DFT results

Within r²SCAN, Sr3Pt2Sn7 (Cmmm) is found to have a N(E_F) with SOC of 0.46 per eV per atom.
Nb14FePt (P4/mmm) was studied in r²SCAN, where its N(E_F) with SOC equals 0.75 per eV per atom and its binding energy per atom relative to free atoms (SOC included) equals 6.27 eV atom⁻¹.
Ce2Pt2In (P4/mbm) was studied in r²SCAN, where its N(E_F) with SOC equals 1.37 per eV per atom.
Ta3Co (Pm-3n) was studied in r²SCAN, where its N(E_F) with SOC equals 0.50 per eV per atom and its binding energy per atom relative to free atoms (SOC included) equals 6.83 eV atom⁻¹.